{"formula": "SnZrBa2O6", "sg": "P4/mmm", "xc": "rigid-ion Morse (force field)", "average volume per atom [Å3/atom]": 14.4}
{"formula": "MnCaS2O8", "sg": "C2/m", "xc": "HSE06", "magnetization M [Bohr magnetons per atom]": 0.42}
{"formula": "Ru2MoMg", "sg": "P4/mmm", "xc": "WC", "near-Fermi-level density of states (DOS, window half-width ≈ 0.2 eV) [states/eV per atom]": 0.519, "average Fermi velocity [10⁵ m/s]": 3.779}
{"formula": "potassium nitrate (KNO3)", "sg": "R32", "xc": "vdW-DF-cx", "ΔHf [eV per atom]": -1.28, "experimental value": "KNO3 (α, orthorhombic, G0_2, Pnma): formation enthalpy = -494.63 kJ/mol (298 K)"}
{"formula": "MgBa2B2O6", "sg": "R-3m", "xc": "r²SCAN", "total (electronic + ionic) dielectric constant": 11.3}
{"formula": "ordered In0.6Al0.4As0.2Sb0.8", "sg": "R3m", "case": "biaxially strained by -1.5% in the (0001) plane, cell otherwise fixed", "xc": "SevenNet-l3i5 (machine-learned potential)", "minimum optical phonon frequency ω_min at the Γ point (imaginary modes negative) [cm⁻¹]": 21.09}
{"formula": "W3Se4Te2", "sg": "P-3m1", "xc": "LDA", "near-Fermi-level density of states (DOS, window half-width ≈ 0.2 eV) [states/eV per atom]": 0.260}
{"formula": "Ta5V", "sg": "P4/mmm", "xc": "PBEsol", "average volume per atom [Å3/atom]": 16.9}
{"formula": "CuAgSe4O10", "sg": "P-1", "xc": "HSE06+D3(BJ)", "average volume per atom [Å3/atom]": 14.4}
{"formula": "CrV2S6", "sg": "P-31m", "xc": "r²SCAN", "near-Fermi-level density of states (DOS, window half-width ≈ 0.4 eV) [states/eV per atom]": 0.498, "spin polarisation in the vicinity of the Fermi level [%]": 82.43, "largest single-site spin moment (m_max) [μB]": 2.602}
{"formula": "V4WC5", "sg": "P-6m2", "xc": "AM05", "near-Fermi-level density of states (DOS, window half-width ≈ 0.2 eV) [states/eV per atom]": 0.913}
{"formula": "Mo2Ru3Al", "sg": "P4/mmm", "xc": "PBEsol", "(ρλ)_ab [10⁻¹⁶ Ω m²]": 5.117, "c-axis resistivity–mean free path product [10⁻¹⁶ Ω m²]": 11.97, "Voigt-Reuss-Hill Poisson ratio ν_VRH": 0.314, "longitudinal sound velocity vl (polycrystalline) [km s⁻¹]": 6.414, "speed of sound (shear waves, polycrystal) [km s⁻¹]": 3.339, "θD from elastic constants [K]": 461.7}